First-principles data

| Formula | Symmetry | Case | Theory | Formation energy [eV per atom] | experiment |
|---|---|---|---|---|---|
| Cu3PO4 | P-3m1, No. 164 | - | r²SCAN | -1.26 | - |
| Ta18Li18CO36 | P-6m2, No. 187 | no spin | r²SCAN | -2.42 | - |
| Ti3ZrAs2 | I4mm, No. 107 | - | r²SCAN | -1.00 | - |
| Fe5La3O12 garnet | - | - | r2SCAN+U | -2.54 | - |
| WZr5 | P-6m2, No. 187 | - | r2SCAN+rVV10 | 0.24 | - |
| SnMg5Y6 | Cmmm, No. 65 | - | r²SCAN | -0.25 | - |
| Mg17Sr2 | R-3m, No. 166 | - | r2SCAN+rVV10 | -0.05 | - |
| Sm2O3 | C2/m | - | r²SCAN | -3.72 | formation enthalpy -437.9 kcal/mol (monoclinic, 298 K) |